Simulation summary

diode avalanche simulation with ionisation coefficients from HSE06-matched PBE bands and PBE phonons gives a 1.7-µm-thick Ga2AsP layer doped at 1 × 10¹⁵ cm⁻³ a breakdown voltage VB of 69.3 V.
VASP (PBE) gives 0.8 µm of AlAs, doped to 1e15 cm⁻³ a breakdown voltage VB of 34.7 V, an electron-initiated impact ionisation threshold of 2.98 eV and a v_drift of electrons at breakdown of 0.714 10⁷ cm/s.
VASP (PBE) predicts that a 8-µm-thick 2H-AlGaN2 drift layer doped to 1 × 10¹⁶ cm⁻³ has a breakdown voltage VB of 1880 V, a base-10 logarithm of the tunnel current density at breakdown of -4.96 A/cm² and a threshold energy for hole-initiated impact ionization of 4.01 eV.
Quantum ESPRESSO (PBE) predicts that 10 µm of 2H-Al3GaN4, doped to 2.9e16 cm⁻³ has a breakdown voltage VB of 1650 V, an E_crit of 4.53 MV/cm, a base-10 logarithm of the tunnel current density at breakdown of -4.92 A/cm², an electric field for an electron ionisation coefficient of 10⁴ cm⁻¹ of 5.21 MV/cm and a v_drift of electrons at breakdown of 0.875 10⁷ cm/s.
VASP (PBE) predicts that a 1-µm-thick GaP layer doped at 1 × 10¹⁵ cm⁻³ has a breakdown voltage VB of 41.2 V, an electron-initiated impact ionisation threshold of 2.74 eV and a v_drift of electrons at breakdown of 0.737 10⁷ cm/s.
VASP (PBE) predicts that a 1.1-µm-thick Al3GaAs4 layer doped at 1 × 10¹⁵ cm⁻³ has a breakdown voltage VB of 40.6 V, a base-10 logarithm of the tunnel current density at breakdown of -19.2 A/cm² and an electric field F at αh = 10⁴ cm⁻¹ of 0.408 MV/cm.
VASP (PBE) predicts that a 20 µm thick 3C-C layer with a doping concentration of 6 × 10¹⁵ cm⁻³ has a breakdown voltage VB of 1920 V, a v_drift of electrons at breakdown of 1.66 10⁷ cm/s and a threshold energy for hole-initiated impact ionization of 6.28 eV.
VASP (PBE) gives a 1-µm-thick AlGaAs2 layer doped at 1 × 10¹⁵ cm⁻³ a breakdown voltage VB of 33.0 V, a base-10 logarithm of the tunnel current density at breakdown of -9.02 A/cm² and an electric field F at αh = 10⁴ cm⁻¹ of 0.347 MV/cm.